Calculated properties

At the rev-vdW-DF2 level, orthorhombic PbBr2 (Cmce, no. 64) (remark: doubtful: a label or description may not fit the structure that was computed) shows a lattice constant a of 4.463 Å, a lattice constant b of 7.526 Å, a lattice constant c of 12.93 Å, a density of 5.614 g/cm³, a mean distance to the nearest neighbour of 3.050 Å and a mean spacing of the layers of 6.463 Å. As measured, PbBr2 (Pnma) has a density of 6.66 g/cm³ (given as specific gravity). According to DFT-PBE, Al substituting for Sn in VCo2Sn (Fm-3m) (1 in 8) has a net spin moment of the cell of 23 μB and a largest spin moment on one atom of 1.235 μB. According to DFT-PBEsol, tetragonal Li2CaSi (110) (P4/mmm, no. 123) (t_film = 5.0 Å) has a calculated band gap of 0.00 eV. At the optB88-vdW level, Mo3ReS8 (Pmm2) (remark: doubtful: the average over energy may be far from the value at the Fermi level itself, and can even change the other way) shows a density of states within about 0.4 eV of the Fermi level of 0.241 states/eV per atom. According to DFT-PBEsol, a Sn-for-Ga substitution (Sn(Ga)) in monoclinic In2GaSb3 (Cm, no. 8) (1/5 substitution) (remark: doubtful) has a substitution energy of 0.42 eV. At the rev-vdW-DF2 level, wurtzite GaP (10-10) (t_film = 10.1 Å) shows an electron affinity of 3.92 eV. Experimentally, GaP (cubic, F-43m) has an electron affinity of 4 eV. At the DFT-PBEsol level, a neutral Hf vacancy defect (v(Hf)) (site 2 of 2) in tetragonal GeHf3O8 (P-4m2, no. 115) (24-site supercell) shows a net spin moment of the cell of 2 μB and a largest spin moment on one atom of 0.469 μB. At the DFT-PBEsol level, a Pb-for-Na substitution (Pb(Na)) in orthorhombic NaIO2F2 (Cmcm, no. 63) (1/4 substitution) shows a substitution energy of 2.94 eV. At the DFT-PBE level, a neutral Pt-on-Se antisite in PtSeTe (P3m1) (27-atom cell) shows a density of states within about 0.4 eV of the Fermi level of 0.306 states/eV per atom. At the DFT-PBEsol level, tetragonal NiAl2 (I4/mmm, no. 139) shows a lattice constant a of 3.124 Å and a lattice constant c of 8.070 Å. According to PBE+D3(BJ), a nanosheet of monoclinic BiSb3SeTe5 (Cm, no. 8) (2-layer) (remark: doubtful) has an ionization potential of 4.63 eV. According to PW91, a nanosheet of trigonal HfSeTe (P3m1, no. 156) (2-layer) (remark: doubtful) has a work function of 4.90 eV.